## Zn<sub>2</sub>Pt<sub>2</sub>ZrSr in P-3m1, trigonal
GAM results
formation energy: -0.41 eV per atom

## AlZn<sub>2</sub>AgO<sub>4</sub> in I-42m, tetragonal
SevenNet-0 (machine-learned potential) results
formation energy: -1.64 eV per atom

## Sn<sub>4</sub>PdCo in P4/mmm, tetragonal
mBEEF results
formation energy: -0.30 eV per atom

## Sn<sub>2</sub>Cd<sub>2</sub>Sr in I4/mmm, tetragonal
PBEsol results
formation energy: -0.34 eV per atom

## magnesium lead tin telluride MgPbSn2Te4 in P2/m, #10
r2SCAN results
formation energy: -0.47 eV per atom

## ordered GaP<sub>0.4</sub>As<sub>0.6</sub> in C2, monoclinic
PBEsol results
formation energy: -0.35 eV per atom

## ordered Si<sub>0.25</sub>Ge<sub>0.75</sub>C in P-43m, cubic
PBEsol results
formation energy: 0.21 eV per atom

## Cd3HgZn2TeSe5 in Cm
LDA results
formation energy: -0.48 eV per atom

## CrTiSi<sub>4</sub>C<sub>6</sub> in Pmm2, orthorhombic
LDA results
remark: doubtful
formation energy: -0.02 eV per atom

## V<sub>2</sub>CGe in R3m, rhombohedral
BLYP results
formation energy: -0.43 eV per atom

## Sn<sub>3</sub>Co<sub>6</sub>NbZr<sub>2</sub> in Immm, orthorhombic
PET-OMat-S (machine-learned potential) results
formation energy: -0.31 eV per atom

## Zn<sub>2</sub>Cd<sub>2</sub>Be<sub>3</sub>S<sub>7</sub> in R3m, rhombohedral
r2SCAN results
formation energy: -0.94 eV per atom

## Cd<sub>2</sub>La<sub>3</sub> in I4/mmm, tetragonal
r2SCAN results
formation energy: -0.29 eV per atom

## PbTa2O6 in C2/m
vdW-DF2 results
formation energy: -2.89 eV per atom

## AlInCaCl<sub>6</sub> in P312, trigonal
LDA results
formation energy: -1.86 eV per atom

## Ga3BAs4 in R3m
PBEsol results
formation energy: -0.10 eV per atom

## MgAs<sub>2</sub> in Pna2<sub>1</sub>, orthorhombic
r2SCAN+D3(BJ)-ATM results
remark: doubtful: it includes the strain energy of another functional's geometry
formation energy: -0.37 eV per atom

## CrAlO<sub>2</sub>Cl<sub>2</sub> in Pmm2, orthorhombic
rVV10 results
formation energy: -2.15 eV per atom

## NaLi2AgSr2S4 in Cm
PET-OMat-S (machine-learned potential) results
formation energy: -1.41 eV per atom

## Mg6HfO8 in Fm-3m
r2SCAN results
formation energy: -3.02 eV per atom

## ordered Cd<sub>0.25</sub>Zn<sub>0.75</sub>O in R3m, rhombohedral
HSE06 results
remark: doubtful: it includes the strain energy of another functional's geometry
formation energy: -1.36 eV per atom

## LaYS2 in R3m
r2SCAN results
formation energy: -2.33 eV per atom

## Ca3Sr3As4P2 in P-62m
rSCAN results
remark: doubtful: it includes the strain energy of another functional's geometry
formation energy: -1.25 eV per atom

## Sb<sub>3</sub>GaS<sub>4</sub>Te<sub>2</sub> in Cm, monoclinic
HSE06 results
formation energy: -0.15 eV per atom

## Al<sub>2</sub>CuIr in Cmme, orthorhombic
HSE06 results
remark: doubtful: it includes the strain energy of another functional's geometry
formation energy: -0.80 eV per atom

## strontium thiogallate in I422, tetragonal
r2SCAN+D3(BJ)-ATM results
formation energy: -1.42 eV per atom

## ScAsS<sub>3</sub> in R3c, rhombohedral
r2SCAN+D3(BJ)-ATM results
remark: doubtful: it includes the strain energy of another functional's geometry
formation energy: -1.18 eV per atom

## Ni<sub>7</sub>Fe in Fm-3m, cubic
PBEsol results
formation energy: -0.03 eV per atom

## CuInSe2 in P3m1
LDA results
formation energy: -0.36 eV per atom
observed: CuInSe2 (I-42d): formation enthalpy -200 kJ/mol

## Al3As2Sb in Cmc21
r2SCAN results
formation energy: -0.48 eV per atom

## ordered Rb0.75K0.25CuO in Imm2, #44
r2SCAN results
formation energy: -1.06 eV per atom

## SnPb<sub>2</sub>I<sub>6</sub> in C2/m, monoclinic
rVV10 results
formation energy: -0.95 eV per atom